Calculated properties

1. a-InGaZnO₄ obtained at a quenching rate of 270 K ps⁻¹, O atom (bonded to 2 In, 1 Ga and 1 Zn at 1.94 to 2.23 Å), no defects, quench #3: LAK on r²SCAN geometries (remark: such values missed their lab check; a learned potential made the glass) ¹⁷O quadrupolar coupling constant C_Q 3.39 MHz
2. amorphous SiO₂ with 4.1 OH per 100 Å² of surface, reaction O-H* + MoOCl4 → O-MoOCl3* + HCl at a full inhibitor layer of (dimethylamino)trimethylsilane (bound by SiMe3(NMe2) + H* → SiC3H9* + C2H7N; 2.8 per nm²), less one molecule per cell,, A = 1.45 nm², P = 10 Pa: transition-state theory on rev-vdW-DF2//r²SCAN+rVV10 (remark: not checked against measurements; one patch of a glass that a learned potential made; the slab has a lower form; with estimated vibrations) Arrhenius activation energy of the reaction from the adsorbed state at 400 °C 0.86 eV, log k (base 10, k in s⁻¹) for the surface reaction from the adsorbed state at 400 °C 5.9, log10 of the reverse rate constant in s⁻¹ at 400 °C 9.7, log10 of the probability of reaction per gas-surface collision at 400 °C -7.7